[PBEsol + SOC + Landauer transport] Mg at the Σ3 (112)[1-10] symmetric tilt grain boundary in fcc Ir, substituting for Ir, 5.52 solute atoms per nm² (remark: the same calculation in r2SCAN missed its lab check on pure metals' clean boundaries; may not be converged): specific resistance added to the clean boundary's = 0.479 fΩ m², specific resistance = 1.08 fΩ m², mean electron reflection probability = 67.3 %, Landauer conductance per area = 0.6227 ×10¹⁵ S/m²
[PBEsol + Landauer transport] Si segregated to the Σ17 (530)[001] symmetrical tilt grain boundary in body-centered cubic W, interstitial, 1.14 solute atoms per nm² (remark: the same calculation in r2SCAN missed its lab check on pure metals' clean boundaries; may not be converged): specific resistance added to the clean boundary's = -0.070 fΩ m², specific resistance = 1.32 fΩ m², mean electron reflection probability = 55.0 %, Landauer conductance per area = 0.4158 ×10¹⁵ S/m²
[LAK + Landauer transport] Mg at the Σ5 (001) twist grain boundary in fcc Rh, substituting for Rh, 2.77 solute atoms per nm² (remark: the same calculation in r2SCAN missed its lab check on pure metals' clean boundaries; may not be converged): specific resistance added to the clean boundary's = 0.137 fΩ m², specific resistance = 0.512 fΩ m², mean electron reflection probability = 55.1 %, Landauer conductance per area = 1.076 ×10¹⁵ S/m²
[PBEsol + Landauer transport] Ni-doped Σ5 (001) twist grain boundary of fcc Cu, substituting for Cu, 1.56 solute atoms per nm² (remark: the same calculation in r2SCAN missed its lab check on pure metals' clean boundaries; the solute hardly binds there; the solute's site lies off the boundary plane; may not be converged): specific resistance added to the clean boundary's = 0.017 fΩ m², specific resistance = 0.177 fΩ m², mean electron reflection probability = 16.4 %, Landauer conductance per area = 0.9280 ×10¹⁵ S/m²
[LAK + Landauer transport] Si at the Σ5 (210)[001] symmetric tilt grain boundary of Al (fcc), substituting for Al, 2.8 solute atoms per nm² (remark: the same calculation in r2SCAN missed its lab check on pure metals' clean boundaries; may not be converged): specific resistance added to the clean boundary's = -0.003 fΩ m², specific resistance = 0.447 fΩ m², mean electron reflection probability = 38.2 %, Landauer conductance per area = 0.8552 ×10¹⁵ S/m²